Calculated properties

[r2SCAN+rVV10] zircon-structured YVO4(110)–Pb(111) interface: interface distance d_int = 2.68 angstrom
[r2SCAN+rVV10] Cr(110) on Mo2C(101) (ζ-Fe2N structure): interface distance d_int = 1.51 angstrom
[r2SCAN+rVV10] TiN(001) on La2SiO5(−101) (X1 oxyorthosilicate structure): interface distance d_int = 2.04 angstrom
[r2SCAN+rVV10] Al-ended 211 MAX-structured Ti2AlN(0001)–La(111) interface: interface distance d_int = 2.67 angstrom
[r2SCAN+rVV10] rock salt-structured SrO(001)–Al(111) interface: interface distance d_int = 2.60 angstrom
[r2SCAN+rVV10] Sr-ended orthorhombic perovskite-structured SrHfO3(010)–Cu(111) interface: interface distance d_int = 2.55 angstrom
[r2SCAN+rVV10] rhenium trioxide-structured ReO3(110)–Ir(001) interface: interface distance d_int = 1.44 angstrom
[r2SCAN+rVV10] scheelite-structured PbWO4(101)–Rh(001) interface: interface distance d_int = 2.10 angstrom
[r2SCAN+rVV10] Ba(110) on TaN(10−10) (tungsten carbide structure): interface distance d_int = 2.44 angstrom
[r2SCAN+rVV10] TaN(001) (rock salt type)–Ir(001) interface: interface distance d_int = 2.00 angstrom
[r2SCAN+rVV10] In2O3(11−20) (corundum type)–Ni(111) interface: interface distance d_int = 1.38 angstrom
[r2SCAN+rVV10] Ti(0001) on NiSi(210) (MnP structure): interface distance d_int = 1.64 angstrom
[r2SCAN+rVV10] C-ended ζ-Fe2N-structured W2C(110)–Ir(111) interface: interface distance d_int = 1.81 angstrom
[r2SCAN+rVV10] niobium monoxide-structured NbO(110)–RuAl(110) interface: interface distance d_int = 1.95 angstrom
[r2SCAN+rVV10] delafossite-structured CuAlO2(01−12)–Au(111) interface: interface distance d_int = 2.40 angstrom
[r2SCAN+rVV10] spinel-structured ZnAl2O4(001)–Mo(110) interface: interface distance d_int = 2.16 angstrom